InAlSc₂YN₅ in Cm
functional: PET-OMAD-S+D3(BJ) (machine-learned potential)
remark: doubtful: the cell and its end members may not have kept one structure
energy of mixing from YSc2In2N5 and YSc2Al2N5 in the Cm structure: 16.42 meV/atom